Computed values

Formula, Space group, Case, Theory, Remark, Result
transition state of the gas-phase reaction Si(CH3)3(N(CH3)2) + Si(CH3)(OSiH3)3 → Si(CH3)4 + Si(OSiH3)3(N(CH3)2), -, singlet path; second reactant: a molecular model of a methyl; surface modeled: a low-k organosilicate, ωB97X-D3(BJ), -, d(Si–N) of the forming bond 1.82 Å; Si–N Mayer bond order (forming bond) 0.84
gaseous HfCl3(py), -, name: trichloro(pyridine)hafnium, ωB97M-V//ωB97X-D3(BJ), not checked against measurements, adiabatic ionisation energy 5.58 eV
gaseous AlCl2(dmp), -, name: dichloro(3-dimethylaminopropyl)aluminium, ωB97X-D3(BJ), -, Al–Cl distance (center to ligand) 2.135 Å; Al–C distance (center to ligand) 1.961 Å; Al-N internuclear distance 2.020 Å; θ_min(C–Al–Cl) 115 deg; maximum C–Al–Cl valence angle 123 deg; C–Al–N angle 92 deg
zinc-blende gallium phosphide, F-43m, "Ga interstitial (Ga_i), charge +2, spin 1/2, about Td symmetry, nucleus: Ga with 4 P at 2.41 Å and 6 Ga at 2.87 Å, part of the defect and with the most spin", HSE, -, site spin magnetisation (Voronoi-cell integration) 0.228 electrons; s-orbital spin population in the atom's PAW sphere 0.269 electrons; site-projected net spin of p character (PAW sphere) 0.006 electrons; d contribution to the site's PAW-sphere spin magnetisation -0.002 electrons
amorphous InGaZnO4 (cooled at 270 K/ps), -, "O atom (bonded to 1 In and 2 Ga; 3.89 Å from the defect) at interstitial H (charge +1; as a hydroxyl; nearest metals Ga at 2.4 Å, Zn at 2.6 Å, Ga at 2.6 Å, In at 2.7 Å and In at 2.7 Å)", LAK on r2SCAN geometries, such values missed their lab check; a learned potential made the glass, ¹⁷O QCC (C_Q) 4.87 MHz
3C-SiC (F-43m) with Sb on 0.926% of the C sites (4.5×10²⁰ cm⁻³), -, "periodic array of neutral dopants, at the undoped r2SCAN lattice, no spin-orbit coupling", TASK on r2SCAN geometries, not checked against measurements, "E_F relative to the CB edge (undoped host, rigid bands, equal number of added electrons) 0.324 eV; DOS(E_F) of the pristine host under equivalent rigid-band electron doping 2.2e+21 per eV per cm³"
gaseous Al(OH2), -, name: aquaaluminium, ωB97M-V//ωB97X-D3(BJ), -, Al 3p character of the excess-electron orbital in the rearranged anion 42 %; Al 3s character of the excess-electron orbital in the rearranged anion 34 %; H 1s character of the excess-electron orbital in the rearranged anion 12 %; O 2p character of the excess-electron orbital in the rearranged anion 6 %; contribution from outside the free atoms' occupied shells to the added electron's orbital in the rearranged anion 6 %; RMS radius of the excess-electron orbital in the rearranged anion 2.1 Å
third transition state in the aqueous cleavage of the Ti-O bond of Ti(OH)3-OSi(OH)3 (a cluster model of a silicate of Ti) by HF with H3O⁺, -, "3 further explicit waters, etchant at 1 mol/L, its parts already together, a path on which the metal first binds the new group; at this point: Ti-O breaks", ωB97M-V/SMD//B3LYP-D4, -, Ti(central)–O(leaving) Wiberg index 0.04; IAO-derived charge of the titanium center 1.57 e; net atomic charge of the leaving O from IAO population analysis -0.91 e
gas-phase abstraction Cu(acac)2 + OH → Cu(CH3C(O)CHC(CH2)O)(acac) + H2O, -, acac: acetylacetonate, ωB97X-D3(BJ), -, distance between the C and H atoms of the reacting bond in the first reactant 1.10 Å; Mayer bond order in reactant 1 of the C–H bond involved in the reaction 0.95; net charge on the Cu atom in reactant 1 by Hirshfeld partitioning 0.65 e; Hirshfeld partial charge on C at the reaction center of the first reactant -0.11 e
model 2 of the SiO2/Si(001) interface, -, "Si dangling bond (backed by three Si, a centre of the Pb family) near the interface, 1.1 Å into the Si from interface 1", HSE, one site in one model; one charge is only metastable; this method failed its lab check, "(+1/0) charge transition level above the Si VBM -0.08 eV; trap depth below the Si conduction band, +1/0 transition 1.21 eV; +1/0 trap level above the valence band edge of amorphous SiO2 3.68 eV; E_C − E_t (+1/0, a-SiO2) 3.79 eV"
"Si3N4 (amorphous, 4.3 NH2 + 4.3 NH per nm²)", -, "surface Si atom (bonded to 4 N; 3.6 Å below the adsorbate-free surface's top heavy atom) beside intact adsorbed Mo(NMe2)4, coverage 0.86 per nm²", r2SCAN+rVV10, "one small patch, and a learned potential made the glass; the surface is metastable, as it has a lower form; partly dissociated, with a bond stretched by over 18%; a bond of the surface opens", shortest Si–N bond length 1.73 Å; maximum bond distance r_max(Si–N) 1.77 Å
"SiO2 (amorphous, surface OH: 4.1 nm⁻²)", -, "band of the symmetric Si-Cl stretch of Cl bonded to Si (mixed with the skeletal bend at Si bonded to C, two Cl and O; one mode per cell) at the reacting site after the step O-H* + Si(nPr)Cl3 → O-Si(nPr)Cl2* + HCl, 1.5 nm² cell", GGA-PBEsol, "such values missed their lab check in r2SCAN+rVV10; one small patch, and a learned potential made the glass; the product may have lower forms; less sure, as it couples to atoms that were held", band position (harmonic approximation) 487 cm⁻¹
bare Rh(111) surface, -, "N atom (bonded to 2 C and Zr, and to Rh of the surface; one of 3 alike) of intact adsorbed Zr(NMe2)4, coverage 1.01 per nm²", r2SCAN ΔSCF on r2SCAN+rVV10 geometries, "its lab check passed, but had no case like this", "E_B(N 1s) (E_F = 0, calibrated to one experimental line) 398.49 eV"
alpha-aluminum fluoride, -, Ta interstitial (Ta_i), HSE, "a lower state may be missing; spin-orbit coupling matters here, and is left out; less sure for a partly filled d or f shell; the host's gap may be too narrow; this method missed its lab check", ε(+/0) − E_v 8.21 eV; E_c − ε(+/0) 2.32 eV
L10 PdZn, P4/mmm, "averaged over orientations, single crystal with fully diffuse surfaces", RPBE + a Boltzmann size-effect model, not checked against measurements; its bulk resistivity comes from a calculation that missed its lab check, resistivity of a 5 nm wide square wire at 295 K 30.3 uOhm cm; resistivity of a 10 nm wide square wire at 295 K 17.5 uOhm cm; resistivity of a 20 nm wide square wire at 295 K 10.9 uOhm cm; resistivity of a 50 nm wide square wire at 295 K 6.96 uOhm cm
elementary step SiCl3N(CH3)2* → N(CH3)2* + SiCl3* on Si-terminated PtSi(011) (b < a < c setting), -, -, rev-vdW-DF2, this method missed its lab check, transition-state energy relative to the adsorbed reactant 0.59 eV; energy of the activated complex relative to the reactant in the gas phase -0.31 eV
bare Co(0001), -, "ordered monolayer of the alkyne C14H26 (R-C≡CH → RCC* + ½ H2, R = dodecyl), 5.44 molecules per nm², 2 per cell", rev-vdW-DF2, -, number of gauche dihedrals in the tail chains 0 per cell; mean molecule–substrate bond count 6 per molecule; mean bonding distance between carbon in the molecule and cobalt in the surface 2.00 Å
"OsO4 + HCl → OsO3(OH)Cl (addition, gas phase)", -, -, ωB97X-D3(BJ), -, net atomic charge of Os in the product from Hirshfeld population analysis 0.91 e
a-InZnO (In:Zn = 1:5), -, "Zn atom (neighbours O at 1.92, 1.95, 1.98 and 2.04 Å; nearest metal Zn at 2.75 Å; 2.43 Å from the defect) at interstitial H (charge +1; as a hydroxyl; nearest metals Zn at 2.4 Å, Zn at 2.4 Å, Zn at 2.6 Å, Zn at 2.7 Å and Zn at 2.7 Å)", r2SCAN ΔSCF, "not checked against measurements; a learned potential made the glass; without the cell's charged background, about 0.2 eV higher per unit of positive charge", Zn 2p core-level binding energy shift relative to the Zn average in the defect-free film 0.20 eV
gaseous PtBr3⁻, -, "singlet, anion of: platinum tribromide", ωB97X-D3(BJ), -, stockholder (Hirshfeld) charge on Pt 0.11 e; least positive Hirshfeld partial charge among the bromine atoms -0.41 e; most positive bromine Hirshfeld atomic charge -0.28 e
gaseous RuHF, -, name: fluorohydridoruthenium, B2GP-PLYP-D3(BJ)//ωB97X-D3(BJ), not checked against measurements; a ground state's spin is unsure, adiabatic ionisation energy 8.94 eV; EA (vertical) 1.80 eV; electron affinity E(optimized neutral) − E(optimized anion) 1.92 eV
otherwise H-covered 4H-SiC(000-1) with bilayer steps, -, "reaction C2H5* → H* + C2H4(g) (β-hydride elimination; the group's β H atom goes to the Si atom that bore the alkyl) at two neighbouring atoms of a step's edge (Si-C2H5 and Si-H), 2.62 nm² cell", r2SCAN+rVV10, -, net Bader charge of the reacting Si atom at the saddle point 2.83 e; net Bader charge of the reacting H atom at the saddle point -0.43 e
formation of [ZrF(OH)3(H2O)2] and H2O from [Zr(OH)4(H2O)2] and HF in aqueous solution, -, -, ωB97M-V/SMD//B3LYP-D4 with 12 explicit outer waters, "not checked against measurements, and ωB97M-V/SMD's mean absolute error on binding constants is 1.8 log units", logarithm of the equilibrium constant (log_10 K) at 25 °C 6.6; standard Gibbs free energy of reaction at 25 °C -37.6 kJ mol⁻¹
tetragonal molybdenum disilicide, I4/mmm, "freestanding 1.13 nm (110) film, 5 atomic layers, with 5.6 H atoms/nm² adsorbed in an ordered layer on the top face", PBEsol on rescaled r2SCAN geometries, -, electronic density of states D(E_F) per atom of the conducting material 0.314 states/(eV atom)